| crystal | space group | case | functional | remark | result |
|---|---|---|---|---|---|
| Ti2NbZn3 | P4/mmm, no. 123 | - | MS0 | - | D(E) averaged from about 0.2 eV below to about 0.2 eV above E_F 0.858 states/eV per atom |
| BaSnBi2 | Cmcm, no. 63 | (010) surface plane, 12.3-Å-thick slab | HSE06 | - | D(E) averaged from about 0.2 eV below to about 0.2 eV above E_F 0.273 states/eV per atom |
| Ti3PdNi2 | P4/mmm, no. 123 | - | HSEsol | - | D(E) averaged from about 0.2 eV below to about 0.2 eV above E_F 0.961 states/eV per atom |
| Hf5MnSb2 | I4/mcm, no. 140 | (101) surface plane, 9.8-Å-thick slab | PBEsol | - | D(E) averaged from about 0.2 eV below to about 0.2 eV above E_F 0.948 states/eV per atom; spin polarization near E_F 7.72 %; maximum spin magnetic moment on a single atom 1.219 Bohr magnetons |
| MgRuNiGa | F-43m | - | PBEsol | - | D(E) averaged from about 0.2 eV below to about 0.2 eV above E_F 0.409 states/eV per atom; average v_F 5.431 10⁵ m/s; G_VRH 79.12 GPa; Hill Young's modulus E_H 203.9 GPa; elastic tensor component C11 235.9 GPa; elastic tensor component C12 122.8 GPa |
| Cu2Al | - | (001) film, about 11 Å thick, with Ag for the outermost Al | r2SCAN | - | D(E) averaged from about 0.2 eV below to about 0.2 eV above E_F 0.312 states/eV per atom |
| 4Ha-tantalum diselenide | - | two-dimensional crystal, 4L | rVV10 | - | D(E) averaged from about 0.2 eV below to about 0.2 eV above E_F 0.845 states/eV per atom |
| CaPt2GeSi | P4/nmm, no. 129 | (100) surface plane, 10.6-Å-thick slab | HSE06 | - | D(E) averaged from about 0.2 eV below to about 0.2 eV above E_F 0.289 states/eV per atom |
| LaC8 | P6/mmm | - | PBEsol | - | D(E) averaged from about 0.2 eV below to about 0.2 eV above E_F 0.191 states/eV per atom; G_VRH 103.1 GPa; Hill Young's modulus E_H 260.6 GPa; elastic tensor component C11 705.2 GPa; elastic tensor component C12 114.0 GPa; elastic tensor component C13 31.75 GPa |
| LaScPd2 | P4/mmm, no. 123 | (110) surface plane, 11.9-Å-thick slab | WC | - | D(E) averaged from about 0.2 eV below to about 0.2 eV above E_F 0.914 states/eV per atom |
| Ti3Fe2Pd | P4/mmm, no. 123 | - | PBEsol | - | D(E) averaged from about 0.2 eV below to about 0.2 eV above E_F 0.663 states/eV per atom; G_VRH 74.29 GPa; Hill Young's modulus E_H 197.5 GPa; elastic tensor component C11 353.8 GPa; elastic tensor component C12 82.31 GPa; elastic tensor component C13 142.1 GPa |
| TiRhCu2 | I4/mmm, no. 139 | - | rMS-RPBEl | - | D(E) averaged from about 0.2 eV below to about 0.2 eV above E_F 0.416 states/eV per atom; average v_F 3.910 10⁵ m/s |
| Fr3As | P6_3/mmc, no. 194 | (0001) surface plane, 11.3-Å-thick slab | r2SCAN | - | D(E) averaged from about 0.2 eV below to about 0.2 eV above E_F 0.730 states/eV per atom |
| FeGeOS | P212121 | (010) surface, 7.2 Å film | PBEsol | - | D(E) averaged from about 0.2 eV below to about 0.2 eV above E_F 0.554 states/eV per atom; spin polarization near E_F -67.65 %; maximum spin magnetic moment on a single atom 2.291 Bohr magnetons |
| Ti4VPd3 | P4/mmm, no. 123 | - | PBEsol | - | D(E) averaged from about 0.2 eV below to about 0.2 eV above E_F 1.101 states/eV per atom; G_VRH 46.11 GPa; Hill Young's modulus E_H 126.7 GPa; elastic tensor component C11 222.5 GPa; elastic tensor component C12 113.7 GPa; elastic tensor component C13 160.4 GPa |
| V3Mn | Fm-3m, no. 225 | (110) surface plane, 6.1-Å-thick slab | PBEsol | - | D(E) averaged from about 0.2 eV below to about 0.2 eV above E_F 1.328 states/eV per atom |
| RuNi3Cu2 | P3m1, no. 156 | (11-20) surface plane, 7.6-Å-thick slab | PBEsol | - | D(E) averaged from about 0.2 eV below to about 0.2 eV above E_F 1.348 states/eV per atom; spin polarization near E_F -45.52 %; maximum spin magnetic moment on a single atom 0.749 Bohr magnetons |
| V | Fd-3m | (001) surface, 6.3 Å film | r2SCAN | - | D(E) averaged from about 0.2 eV below to about 0.2 eV above E_F 0.859 states/eV per atom |
| Ba2CuZn | P63/mmc | - | r2SCAN | - | D(E) averaged from about 0.2 eV below to about 0.2 eV above E_F 0.860 states/eV per atom |
| ZrNbCAs | P-3m1, no. 164 | (11-20) surface plane, 6.7-Å-thick slab | PBEsol | - | D(E) averaged from about 0.2 eV below to about 0.2 eV above E_F 0.444 states/eV per atom |
| CaZn4Al2 | I4/mmm, no. 139 | (101) surface plane, 8.2-Å-thick slab | PBEsol | doubtful | D(E) averaged from about 0.2 eV below to about 0.2 eV above E_F 0.423 states/eV per atom |
| Ba2Sr3Ca4 | C2/m, no. 12 | (001) surface plane, 8.6-Å-thick slab | vdW-DF3-opt1 | - | D(E) averaged from about 0.2 eV below to about 0.2 eV above E_F 1.474 states/eV per atom |
| Ti6Ir5 | Cmmm, no. 65 | (010) surface plane, 6.3-Å-thick slab | PBEsol | - | D(E) averaged from about 0.2 eV below to about 0.2 eV above E_F 0.734 states/eV per atom |
| Au4AgSn | - | (010) film, about 13 Å thick (on the ordered crystal's own axes), with In for the outermost Au | HSE06 | - | D(E) averaged from about 0.2 eV below to about 0.2 eV above E_F 0.263 states/eV per atom |